1. reaction Zr(N(CH3)2)* + H* → Zr* + HN(CH3)2* on Al-terminated D023-ZrAl3(110): rev-vdW-DF2 (remark: this method puts whole depositions too far uphill) reaction energy at infinite separation of the adsorbed species 0.62 eV
2. HfO$_{2}$/Si(001), Si atom (bonded to 1 N at 1.83 Å and 3 Si at 2.34 to 2.47 Å; bonded to the added N; 1.7 Å into the Si from the interface) at a Si dangling bond (backed by three Si) with N in place of the Si (charge 0; 1.0 Å into the Si from the interface) in a stack: HSE06 ΔSCF (remark: atoms' shifts narrowly missed their lab check; one small model of the interface; the frozen core made Si's shifts 12% too large in test molecules) ΔBE (Si 2p, same atom, with defect minus without) 0.98 eV
3. CdSe (space group P6$_{3}$mc, No. 186), Cu_i at the I2 fault lying in the (0001) plane, net charge +1, measured from its minimum-energy bulk position on whichever side of the polar fault is lower in energy: r2SCAN (VASP) (remark: not checked against measurements; uncertain by about 0.01 eV from the potential step across the fault) site energy E$_{site}$ for a position adjacent to 3 Se and offset 0.5 Å from the middle of the fault toward the anion-polar face 0.022 eV, defect site energy at a distance of 1.1 Å from the central plane of the fault in the cation-face direction (coordination: 3 Se, 1 Cd) 0.531 eV, site energy E$_{site}$ for a position adjacent to 4 Se and offset 1.3 Å from the middle of the fault toward the anion-polar face 0.037 eV, site energy E$_{site}$ for a position adjacent to 3 Se and offset 1.6 Å from the middle of the fault toward the anion-polar face 0.001 eV, E$_{site}$ (1.9 Å from the fault midplane toward the cation face, neighbors: 3 Se) 0.022 eV, E$_{site}$ (2.2 Å from the fault midplane toward the cation face, neighbors: 4 Se) 0.057 eV
4. a free-standing (101) film of 8 cation layers cut from polar orthorhombic (Pca21) Hf0.5Zr0.5O2, polar axis c, Hf and Zr in alternate planes, with 3 H2O taken up on each face per 37 Å² cell: r2SCAN+rVV10 (remark: not checked against measurements; it may have no barrier to the lower form; only metastable) interlayer relaxation between cation layers 7 and 8 relative to the bulk (numbered from the positive polar surface) 2.7 %
5. Si$_{2}$Cl$_{6}$* → 2 SiCl$_{3}$* reaction on the silicon-terminated (111) surface of the C54 polymorph of TiSi$_{2}$ carrying 3.7 CH$_{3}$CH(CH$_{3}$)O nm⁻², in-plane cell area 1.36 nm²: harmonic transition-state theory on optB88-vdW//rev-vdW-DF2 (remark: the same calculation in rev-vdW-DF2 missed its lab check on clean surfaces' barriers; the barrier may be too high, as the path starts above the reactants' lowest state; the surface itself rearranges; the layer rearranges into a higher form than its reference, and a lower one may exist; only an estimate, as no saddle converged; may be too fast, as any rise to the separated fragments isn't counted) log10 of the reactive sticking probability at 300 °C, assuming no blocking by the layer -13.2
6. the reaction Ti(CH3)Cl3* + H* → Ti(CH3)Cl2* + HCl* on Si/Ti-terminated Ti5Si3(0001): r2SCAN+rVV10//rev-vdW-DF2 (remark: this method puts whole depositions too far uphill; run without spin, with rev-vdW-DF2's change with spin added; the program warned about an electronic state) reaction energy at infinite separation of the adsorbed species 1.91 eV
7. ZnO, substitutional selenium impurity at the oxygen site, net magnetization 0 μB (q = +2), 1 μB (q = +1): HISS (remark: from an extrapolated curve; such values missed their lab check) reorganisation energy λ for q = +2, starting at the q = +1 equilibrium geometry 1.78 eV, reorganisation energy λ for q = +1, starting at the q = +2 equilibrium geometry 2.77 eV
8. SiH$_{3}$Cl(ads) → SiH$_{2}$Cl(ads) + H(ads) on Si-terminated tetragonal MoSi$_{2}$(112), (CH$_{3}$)$_{3}$CN-precovered at 2.4 nm⁻², in-plane cell area 1.65 nm²: RPBE//rev-vdW-DF2 (remark: not checked against measurements) reaction energy at infinite separation of the adsorbed species -0.37 eV
9. TaCl$_{5}$/hydroxylated m-HfO$_{2}$(001), bridging OH density 7.6 nm⁻², undissociated, 0.95 molecules/nm²: r2SCAN+rVV10 d$_{min}$(Cl_ads-Hf_surf) 2.63 angstrom, d$_{min}$(Ta_ads-O_surf) 1.96 angstrom, shortest H···Cl hydrogen-bond distance (surface O-H donor) 2.08 angstrom, largest Ta-Cl bond length change upon adsorption 0.367 angstrom
10. amorphous In-Ga-Zn oxide (In:Ga:Zn = 1:4:1), In atom (bonded to 6 O; 3.55 Å from the defect) at an O vacancy holding one H (charge -1; as H on metal; the missing O was bonded to 1 In and 2 Ga; nearest metals Ga at 1.8 Å, Ga at 2.0 Å, In at 2.5 Å, Zn at 3.3 Å and Ga at 3.4 Å): LAK on r2SCAN geometries (remark: such values missed their lab check, which had only other elements; a learned potential made the glass; it may ionize in a larger cell; metals trap two of the electrons, and in HSE06 such forms are almost never as stable as charge +1) nuclear quadrupole interaction constant C_Q(¹¹⁵In) 133 MHz
11. Ge diffusion along the (10-12)[1-210] symmetric tilt grain boundary in hcp Ru: r²SCAN (remark: this method missed its lab check) sum of migration energy along [1-210] and any defect formation energy 3.41 eV, sum of migration energy along [10-1-1] and any defect formation energy 3.91 eV
12. 4H-SiC, substitutional phosphorus impurity at the silicon site paired with a substitutional scandium impurity at the silicon site, lowest-energy configuration for each charge state: r²SCAN (remark: not checked against measurements) relaxation volume of the defect with charge +1, electron chemical potential at the VBM 6.6 Å3, trace of the relaxation volume tensor for q = +1, E$_{F}$ at the CBM 7.0 Å3, rate of change of the formation energy with equibiaxial tensile strain in (001), charge +1, Fermi level at the top of the valence band -260 meV/%, strain derivative of the defect formation energy for uniaxial stress along [100] (tensile strain positive), charge state +1, E$_{F}$ at the VBM, minimum over defect orientations -125 meV/%, maximum strain derivative of the defect formation energy over orientations, uniaxial tension along [100], charge state +1, Fermi level at the VBM -84 meV/%
13. GaN, silver interstitial, q = +2, S = 1/2, approximate Cs symmetry: HSE06 sum of Ag atomic spin populations 0.11 electrons, sum of Ga atomic spin populations -0.01 electrons, sum of N atomic spin populations 0.90 electrons
14. amorphous Ga-Zn oxide (Ga:Zn = 1:2), O atom (bonded to 2 Ga and 1 Zn; 3.44 Å from the defect) at an O vacancy holding one H (charge +1; as H on metal; the missing O was bonded to 4 Zn; nearest metals Zn at 1.7 Å, Zn at 1.9 Å, Zn at 2.1 Å, Zn at 2.4 Å and Zn at 3.4 Å): LAK on r2SCAN geometries (remark: such values missed their lab check; a learned potential made the glass; the sign means little, as η is near 1) ¹⁷O quadrupolar coupling constant C_Q 4.07 MHz
15. intermediate of the gas-phase protolysis RuCp2 + PH3 → Ru(PH2)Cp + CpH, singlet, whose only reacting bonds are the old Ru-C and the new Ru-P, off the path: r2SCAN-D4//ωB97X-D3(BJ) (remark: not checked against measurements) relative enthalpy ΔH at 298 K (isolated reactants taken as zero) 117.3 kJ/mol
16. adsorbed Ag monomer on Pt(111) stretched biaxially by 3%: PBEsol (remark: the same calculation in r2SCAN+rVV10 missed its lab check on metal adatoms) energy of adsorption from the free atom (negative for stable adsorption) -3.018 eV
17. α-PdCl$_{2}$(110), ligand transfer Cl* + Hacac → acac* + HCl, which hands acac to a top Pd atom (originally bonded to 4 Cl), surface area of 1.55 nm² per cell: r2SCAN+rVV10 (remark: not checked against measurements) energy of adsorption before the reaction step (negative if bound) -0.65 eV, reaction energy to the adsorbed products, referenced to the separated reactants, excluding desorption 1.81 eV, reaction energy ΔE = E(separated products) − E(separated reactants), lowest-energy surface structure found 1.03 eV
18. clean W(100) surface, one impact of a neutral 25 eV He atom, normal impact, in-plane distance from the aim point 0.90 Å for outermost-layer W and 1.31 Å for W at depth 1.5 Å, sample at 0 K, depths referenced to the topmost host atom, negative outward: r2SCAN molecular dynamics (remark: one trajectory, not a mean) projectile nearest-neighbour distance after 311.8 fs 1.69 angstrom
19. defect complex of an oxygen vacancy and an added sulfur atom near the a-HfO$_{2}$/a-InGaZnO$_{4}$ heterointerface, within non-crystalline HfO$_{2}$, 5.7 Å from interface no. 1: HSE06 (remark: one site in one model; shallow levels aren't counted; the passivant doesn't stay bonded at the defect; includes a wider rearrangement of the stack; a more oxidized form may be more stable) most stable charge state over the full E$_{F}$ range of the a-InGaZnO$_{4}$ bandgap 6 e
20. loss of one Cl atom from adsorbed SiCl$_{2}$I to the surface, forming SiClI* and Cl*, on Si-terminated Mo$_{5}$Si$_{3}$(110): harmonic transition-state theory on RPBE//rev-vdW-DF2 (remark: further bonds break past the saddle) log10 k$_{fwd}$ (s⁻¹) at 200 °C 12.2, log10 k$_{fwd}$ (s⁻¹) at 300 °C 12.3, log10 k$_{fwd}$ (s⁻¹) at 400 °C 12.3, base-10 logarithm of the per-site reverse rate constant in s⁻¹ at 300 °C and unit coverages 1.1
21. InGaZnO$_{4}$ (amorphous), reaction In-O + NH3 → In-NH2 + H-O of one molecule with one In-O bond, one representative 2.13 Å In–O bond, attacked In bonded to 5 O, leaving O bonded to 1 Ga, 2 Zn and 1 In at 110°, 114° and 116° to the bond: r2SCAN on r2SCAN+rVV10 geometries (remark: barely checked against measurements; a learned potential made the glass; other bonds change too; probably about 0.2 eV too low, to judge by coupled cluster on molecules; the search is unsure in glasses with a metal; includes the molecule's move from another atom, where it may react more easily) energy barrier relative to the most stable pre-reaction complex at the bond 2.04 eV
22. amorphous In-Ga oxide (In:Ga = 1:2), O atom (bonded to 2 In and 1 Ga; 3.69 Å from the defect) at interstitial H (charge +1; as a hydroxyl; nearest metals Ga at 2.6 Å, Ga at 2.6 Å, Ga at 2.7 Å, Ga at 3.1 Å and In at 3.3 Å): r²SCAN (remark: such values missed their lab check; a learned potential made the glass; includes a lasting rearrangement of the glass) ¹⁷O quadrupolar coupling constant C_Q 6.29 MHz, η (EFG) 0.24
23. amorphous In-Ga-Zn oxide (In:Ga:Zn = 2:3:1), O atom (neighbours Ga at 1.85 Å (which has 4 O), Zn at 1.98 Å (5 O), In at 2.07 Å (4 O)), defect-free, quenched sample 2, 1 eV broadening, energy scale calibrated to ZnO's measured peak: LAK with a full core hole on r2SCAN geometries (remark: not checked against measurements; a learned potential made the glass) peak absorption cross section at the oxygen K edge (1st peak out of 3) 1.28 Mb, σ$_{abs}$ at O K-edge peak 2 of 3 0.74 Mb, peak absorption cross section σ$_{peak}$ at the oxygen K edge (3rd peak out of 3) 0.44 Mb
24. the aqueous cleavage of the In-Sb bond of In(OH)2(H2O)-SbH2 (a cluster model of InSb) by HBr, 3 further explicit waters, etchant at 1 mol/L, its parts already together, a path on which the metal first binds the new group: ωB97M-V/SMD//B3LYP-D4 (remark: this method missed its lab check; the change with temperature is unreliable; the metal has fewer neighbors than in many solids, so may react far more easily than its film; the metal may hold too few waters; ωB97M-V's barriers on metals are below measured ones) ΔG‡ at 80 °C (maximum rise in G from the reactants or any prior minimum) 134.6 kJ/mol, log10 of the pseudo-first-order Eyring rate constant per bond in s⁻¹ at 80 °C and 1 mol/L preassociated etchant -7.0